Computed values

HSE06 on r2SCAN geometries run on non-crystalline In–Ga–Zn oxide with [In]:[Ga]:[Zn] = 2:1:3, O atom (bonded to 1 In and 3 Zn; 3.67 Å from the defect) at an O vacancy holding two H (charge 0; as two H on metals; the missing O was bonded to 4 In; nearest metals In at 2.2 Å, In at 2.3 Å, In at 2.4 Å, In at 2.8 Å and Zn at 3.0 Å) (remark: such values missed their lab check; a learned potential made the glass) finished: electric quadrupole coupling constant C_Q of the O-17 nucleus = -2.63 MHz
LC-ωPBE-D3(BJ)/SMD//B3LYP-D4 run on Ti–N bond cleavage in Ti(OH)3-NH2 (a cluster model of an oxidized titanium nitride surface) by HF in aqueous solution, 3 additional explicit H₂O, etchant at 1 mol L⁻¹, path starting with binding of the new group at the metal center (remark: this method missed its lab check; includes the metal's uptake of water; the metal may hold too few waters) finished: complexation free energy at 25 °C (reactant complex minus separated reactants) = -21.3 kJ/mol, Gibbs energy of activation Δ‡G for TS1 measured from the isolated reactants (formation of the Ti-F bond, 25 °C) = 0.7 kJ/mol, Gibbs energy of the Ti–N cleavage transition state (TS2) at 25 °C measured from the reactants at infinite separation = -10.5 kJ/mol